Computed values

Task: estimate the MACE-MPA-0 (machine-learned potential) result for rhombohedral Mg2O5Zn3 (No. 160).
Answer: C44 38.01 GPa

Task: estimate the PET-MAD-S 1.6+D3(BJ) (machine-learned potential) result for rhombohedral In2SSe (No. 160).
Answer: C44 10.64 GPa and VRH Poisson's ratio 0.276

Task: estimate the EAM (force field) result for Fe3PtPd2 (P4/mmm).
Answer: C44 87.16 GPa, VRH Poisson's ratio 0.361, polycrystalline longitudinal sound velocity 4.634 km s⁻¹, isotropic aggregate VS 2.161 km s⁻¹ and elastic Debye temperature θD 306.8 K

Q: What does PET-OMat-S (machine-learned potential) give for trigonal AlGaInN3 (No. 156)?
A: The C44 is 72.19 GPa.

Q: What does PET-OMat-S (machine-learned potential) give for tetragonal Pb4Se5Sn (No. 139)?
A: The C44 is 12.50 GPa, the VRH Poisson's ratio is 0.277, the polycrystalline longitudinal sound velocity is 3.108 km s⁻¹, the isotropic aggregate VS is 1.725 km s⁻¹ and the elastic Debye temperature θD is 184.9 K.

Task: estimate the PET-MAD-S 1.6 (machine-learned potential) result for In3P2As (I4/mmm).
Answer: C44 33.31 GPa, VRH Poisson's ratio 0.260, polycrystalline longitudinal sound velocity 4.532 km s⁻¹, isotropic aggregate VS 2.580 km s⁻¹ and elastic Debye temperature θD 307.2 K

Q: What does PET-OMAD-S (machine-learned potential) give for rhombohedral GeSiSn2 (No. 166)?
A: The C44 is 18.07 GPa.

Task: estimate the Stillinger-Weber (force field) result for rhombohedral Cd2S3Se2Zn3 (No. 160).
Answer: C44 33.35 GPa, VRH Poisson's ratio 0.285, polycrystalline longitudinal sound velocity 4.996 km s⁻¹, isotropic aggregate VS 2.738 km s⁻¹ and elastic Debye temperature θD 319.9 K

Q: What does MACE-MPA-0 (machine-learned potential) give for trigonal Co4Ge2PtRu2Si2 (No. 156)?
A: The C44 is 37.75 GPa, the maximum zone-centre phonon frequency ω_max of the modelled cell is 356.7 cm^-1, the VRH Poisson's ratio is 0.387, the polycrystalline longitudinal sound velocity is 5.189 km s⁻¹, the isotropic aggregate VS is 2.232 km s⁻¹ and the elastic Debye temperature θD is 316.6 K.

Task: estimate the PET-OMat-S (machine-learned potential) result for rhombohedral Al4Ga3N8Sc (No. 166).
Answer: C44 124.4 GPa, maximum zone-centre phonon frequency ω_max of the modelled cell 716.8 cm^-1, energy of mixing ΔE_mix (reference states: ScAlN2 and GaAlN2, both in space group R-3m) 10.59 meV atom⁻¹, VRH Poisson's ratio 0.216, polycrystalline longitudinal sound velocity 8.840 km s⁻¹ and isotropic aggregate VS 5.320 km s⁻¹

Task: estimate the SevenNet-l3i5 (machine-learned potential) result for tetragonal CoFe2Pd (No. 123) (remark: doubtful: it relaxed to a cell whose proportions differ from the given one's by over 8%).
Answer: C44 97.99 GPa

Task: estimate the PET-OMAD-S (machine-learned potential) result for ScInGaAlSe6 (R3).
Answer: C44 19.81 GPa, maximum zone-centre phonon frequency ω_max of the modelled cell 280.9 cm^-1, energy of mixing ΔE_mix (reference states: In2GaAlSe6 and Sc2GaAlSe6, both in space group R3) 2.581 meV atom⁻¹, VRH Poisson's ratio 0.351, polycrystalline longitudinal sound velocity 4.339 km s⁻¹ and isotropic aggregate VS 2.078 km s⁻¹

Task: estimate the GGA-PBE result for Na2TaNbO6 (R3).
Answer: C44 46.85 GPa, maximum zone-centre phonon frequency ω_max of the modelled cell 899.5 cm^-1, VRH Poisson's ratio 0.281, polycrystalline longitudinal sound velocity 5.846 km s⁻¹, isotropic aggregate VS 3.227 km s⁻¹ and elastic Debye temperature θD 464.1 K

Q: What does Stillinger-Weber (force field) give for tetragonal STe2Zn3 (No. 119)?
A: The C44 is 32.10 GPa, the VRH Poisson's ratio is 0.331, the polycrystalline longitudinal sound velocity is 4.691 km s⁻¹, the isotropic aggregate VS is 2.359 km s⁻¹ and the elastic Debye temperature θD is 267.6 K.

Task: estimate the MACE-MPA-0 (machine-learned potential) result for tetragonal AsIn4P2Sb (No. 121).
Answer: C44 30.14 GPa, maximum zone-centre phonon frequency ω_max of the modelled cell 289.8 cm^-1, energy of mixing ΔE_mix (reference states: In4P3Sb and In4As3Sb, both in space group I-42m) 4.411 meV atom⁻¹, VRH Poisson's ratio 0.326, empirically estimated Vickers hardness 3.245 GPa and polycrystalline longitudinal sound velocity 4.058 km s⁻¹

Q: What does MACE-MPA-0 (machine-learned potential) give for rhombohedral Br4CaSr (No. 166)?
A: The C44 is 19.61 GPa and the maximum zone-centre phonon frequency ω_max of the modelled cell is 142.8 cm^-1.

Q: What does PET-OMat-S+D3(BJ) (machine-learned potential) give for InGaAsBi (R3m)?
A: The C44 is 18.94 GPa, the VRH Poisson's ratio is 0.290, the polycrystalline longitudinal sound velocity is 3.444 km s⁻¹, the isotropic aggregate VS is 1.872 km s⁻¹ and the elastic Debye temperature θD is 199.5 K.

Task: estimate the PET-MAD-S 1.6 (machine-learned potential) result for trigonal CMo3N3Ti (No. 156).
Answer: C44 164.8 GPa and VRH Poisson's ratio 0.253

Task: estimate the GGA-PBE result for half-Heusler NiSiTi.
Answer: C44 102.2 GPa

Task: estimate the PET-OMat-S (machine-learned potential) result for TiW3Al2C2 (P3m1).
Answer: C44 118.5 GPa

Q: What does PET-OMat-S (machine-learned potential) give for hexagonal AuCuSn2 (No. 187)?
A: The C44 is 28.36 GPa.

Q: What does GGA-PBE give for CuPt-ordered InGaP2 (R3m)?
A: The C44 is 34.44 GPa, the VRH Poisson's ratio is 0.256, the polycrystalline longitudinal sound velocity is 5.198 km s⁻¹, the isotropic aggregate VS is 2.976 km s⁻¹ and the elastic Debye temperature θD is 342.9 K.

Q: What does SevenNet-0 (machine-learned potential) give for hexagonal Fe3Ge2Hf3Pb (No. 189)?
A: The C44 is 49.80 GPa, the maximum zone-centre phonon frequency ω_max of the modelled cell is 235.5 cm^-1, the VRH Poisson's ratio is 0.332, the polycrystalline longitudinal sound velocity is 3.625 km s⁻¹, the isotropic aggregate VS is 1.820 km s⁻¹ and the elastic Debye temperature θD is 238.5 K.

Task: estimate the WC result for defect stannite HgIn2Te4.
Answer: C44 20.06 GPa, VRH Poisson's ratio 0.297, polycrystalline longitudinal sound velocity 2.867 km s⁻¹, isotropic aggregate VS 1.541 km s⁻¹ and elastic Debye temperature θD 157.5 K
Measurements on it find a C44 of 21.4 GPa (defect stannite, single crystal, ultrasonic pulse superposition).